{"formula": "reaction Ru(EtCp)(dmpd)* → Ru(CH3C(CH)CHC(CH2)CH3)(EtCp)* + H* on Ru(0001) precovered with 7.5 NH per nm²", "case": "1.59 nm² cell, dmpd: 2,4-dimethylpentadienyl", "xc": "r²SCAN+rVV10//rev-vdW-DF2", "remark": "the same calculation in rev-vdW-DF2 missed its lab check on clean surfaces' barriers; it binds differently on the clean surface", "change in apparent activation energy relative to the clean surface, both measured from the gas phase [eV]": 0.94}
{"formula": "one Ir atom on free-standing pristine monolayer 1H-WSe2, at 2% biaxial tension", "xc": "RPBE on r²SCAN+rVV10 geometries", "remark": "the same calculation in r2SCAN+rVV10 missed its lab check; may not be converged", "ETS − E_free atom for penetration through the sheet [eV]": -1.11}
{"formula": "InGaZnO4 quenched into the amorphous state at 3 K ps⁻¹", "case": "O atom (bonded to 3 Ga and 1 Zn at 1.93 to 2.29 Å), quenched structure 4, no defects", "xc": "DFT (r2SCAN)", "remark": "such values missed their lab check; a learned potential made the glass; the sign means little, as η is near 1", "¹⁷O QCC (C_Q) [MHz]": -2.76, "quadrupolar asymmetry": 0.94}
{"formula": "amorphous Ga2O3 (a-Ga2O3)", "case": "O atom (bonded to 3 Ga at 1.82 to 1.95 Å) (the higher in coupling of 2 such), quenched structure 2, no defects", "xc": "r²SCAN with semicore states", "remark": "such values missed their lab check; a learned potential made the glass", "¹⁷O QCC (C_Q) [MHz]": 5.83}
{"formula": "Co(0001) (clean surface)", "case": "reaction CoCp2 → Co(C5H5)* + C5H5* (CoCp2 = bis(cyclopentadienyl)cobalt) at a full inhibitor layer of acetylacetone (enol) (bound by Hacac → C5H7O2* + ½ H2; 2.7 per nm²), cell footprint 1.47 nm², gas pressure set to 10 Pa", "xc": "transition-state theory on optB88-vdW//r²SCAN+rVV10", "remark": "not checked against measurements; a structure isn't fully relaxed; a surface atom is drawn up, over an unknown barrier; from a constrained structure, not a true saddle; the final products' energy is unknown; the inhibitors move aside, over an unknown barrier; with estimated vibrations", "log10 of the site-normalised net rate (s⁻¹) at 150 °C, parallel reactions not considered": -49.4, "log10 of the site-normalised net rate (s⁻¹) at 250 °C, parallel reactions not considered": -40.2, "log10 of the site-normalised net rate (s⁻¹) at 350 °C, parallel reactions not considered": -34.0}
{"formula": "amorphous multicomponent oxide with In, Ga and Zn cations in a mole ratio of 2:2:1", "case": "In atom (bonded to 7 O; to 6 O without the defect; 2.81 Å from the defect) at interstitial H (charge -1; as a hydroxyl; nearest metals Zn at 2.4 Å, In at 2.7 Å, In at 2.8 Å, Ga at 2.9 Å and In at 3.1 Å)", "xc": "HSE06 on r²SCAN geometries", "remark": "such values missed their lab check, which had only other elements; a learned potential made the glass; metals trap two of the electrons, and in HSE06 such forms are almost never as stable as charge +1", "QCC C_Q for In-115 [MHz]": 166}
{"formula": "an adlayer of iPr-amd on Co/Si-terminated CoSi(100)", "case": "1.56 nm² cell, iPr-amd: N,N'-diisopropylacetamidinate", "xc": "optB88-vdW//rev-vdW-DF2", "remark": "not checked against measurements; a forced packing, past saturation", "average formation energy per adsorbate at a coverage of 2.6 nm⁻², relative to gas-phase CH4, NH3 and H2 [eV]": 5.95}
{"formula": "rhodium aluminide", "sg": "Pm-3m, #221", "case": "substitutional Zr on the Al sublattice at an anti-phase boundary on (110), 1/2[1-11] translation, with the structure then moved off ideal parallel to the fault plane", "xc": "DFT (r2SCAN)", "remark": "not checked against measurements", "segregation energy at the site closest to the fault plane (negative = bound) [eV]": -0.691}
{"formula": "clean (110) surface of GaAs", "case": "reaction Zn(CH3)2(g) → ZnCH3* + CH3* (dissociative adsorption; ZnCH3 goes to the As atom and CH3 to the Ga atom) at two bonded surface atoms (bare Ga and bare As), 1.35 nm² surface cell", "xc": "r²SCAN+rVV10", "remark": "not checked against measurements", "E_ads of the unreacted molecule (negative = bound) [eV]": -0.58, "ΔE_rxn from the separated reactants to the product [eV]": -1.38}
{"formula": "amorphous HfO2 with 6.7 OH per nm²", "case": "methoxo(methyl)bis(methylcyclopentadienyl)hafnium adsorbed on a full inhibitor layer of acetylacetone (enol) (bound by Hacac + OH* → C5H7O2* + H2O; 3.3 per nm²), 1.19 nm² cell", "xc": "ωB97M-V//r²SCAN+rVV10", "remark": "not checked against measurements; one patch of a glass that a learned potential made", "molecular ΔE_ads (negative for binding) [eV]": -0.86}
{"formula": "an isolated pair of neutral Zn and Tl atoms", "case": "lowest electronic state found, head-on collision, by centre-of-mass energy", "xc": "scalar-relativistic r²SCAN", "remark": "not checked against measurements; lacks spin-orbit coupling, which matters here", "closest-approach distance at 1 eV [Å]": 2.133, "closest-approach distance at 3 eV [Å]": 1.942, "closest-approach distance at 10 eV [Å]": 1.684, "closest-approach distance at 30 eV [Å]": 1.432, "closest-approach distance at 100 eV [Å]": 1.157}
{"formula": "SiH2 adsorption complex on clean Ir(111)", "case": "coverage 0.98 per nm², reacted: split into SiH (on Ir) and H (on Ir), 1 Si-H bond opened", "xc": "vdW-DF2", "remark": "the same calculation in r2SCAN+rVV10 missed its lab check", "reactive adsorption energy relative to the gas-phase molecule (negative = exothermic) [eV]": -3.91}
{"formula": "cation-deficient wurtzite Al0.75Sc0.25N with 2.08% of cation sites vacant to compensate O on 6.25% of anion sites", "case": "(0001) film, 0% epitaxial strain, one Al35Sc12N45O3 SQS supercell", "xc": "r²SCAN+rVV10", "remark": "not checked against measurements", "basal-plane static dielectric constant at fixed strain": 8.85, "ε∥(0) for E ∥ c at fixed strain": 11.52}
{"formula": "LiRuIn2", "sg": "Fm-3m, #225", "xc": "RPBE", "remark": "not checked against measurements", "ρ₀λ figure of merit in the constant-mean-free-path approximation [×10⁻¹⁶ Ω m²]": 10.4}
{"formula": "Pca2₁ HfO2 with Al on 6.25% and Nb on 6.25% of the cation sites", "case": "(001) film, 0% epitaxial strain, one Hf28Al2Nb2O64 SQS supercell", "xc": "DFT (LDA)", "remark": "not checked against measurements", "εr^S (static, mean)": 22.0, "ε⊥ (static, normal to the film plane, fixed strain)": 22.6, "average high-frequency dielectric constant ε∞": 5.21, "low-frequency dielectric constant along [100], the long axis, at constant strain": 19.1, "static dielectric tensor component ε22 at constant strain": 24.3, "static k value along the polar c axis at fixed strain": 22.6}
{"formula": "one Cu atom on free-standing pristine monolayer 1H-WSe2, at 6% biaxial tension", "xc": "rev-vdW-DF2 on r²SCAN+rVV10 geometries", "remark": "not checked against measurements", "ΔE‡ for passage through the sheet, relative to the landing site [eV]": 0.74}